MGGAC run on Mg5HgS4Se2 in P3m1, under biaxial strain of -4.5% in the (11-20) plane finished: onset of strong absorption (10 per μm) = 4.213 eV, reflectance at 589 nm = 14.30 %, refractive index at 589 nm = 2.216, extinction coefficient at 589 nm = 0.005, refractive index at 193 nm = 2.847, extinction coefficient at 193 nm = 0.771
HSE run on K2CaPbCl6 in Fm-3m finished: onset of strong absorption (10 per μm) = 5.503 eV, reflectance at 589 nm = 6.483 %, refractive index at 589 nm = 1.683, extinction coefficient at 589 nm = 0.000, refractive index at 193 nm = 1.890, extinction coefficient at 193 nm = 0.490
r²SCAN run on Ag2HgSnS3Se in Cm finished: onset of strong absorption (10 per μm) = 1.726 eV, reflectance at 589 nm = 25.54 %, refractive index at 589 nm = 2.822, extinction coefficient at 589 nm = 0.743, refractive index at 193 nm = 2.311, extinction coefficient at 193 nm = 1.572
GGA-PBEsol run on Zn5CdGeO8 in Immm finished: onset of strong absorption (10 per μm) = 3.114 eV, reflectance at 589 nm = 17.23 %, refractive index at 589 nm = 2.418, extinction coefficient at 589 nm = 0.041, refractive index at 193 nm = 2.168, extinction coefficient at 193 nm = 0.706